1. orthorhombic Cs2Te3 [Cmc2_1, orthorhombic]: Boltzmann equation in r²SCAN+rVV10 mean fractional phonon linewidth at room temperature from r²SCAN Boltzmann transport calculations 3.91 %
2. distorted infinite-layer CaFeO2, temperature: 300: Boltzmann equation in r²SCAN mean fractional phonon linewidth at room temperature from r²SCAN Boltzmann transport calculations 3.05 %, wave-like tunneling fraction of the lattice thermal conductivity at room temperature from the Boltzmann transport equation with r2SCAN 7.30 %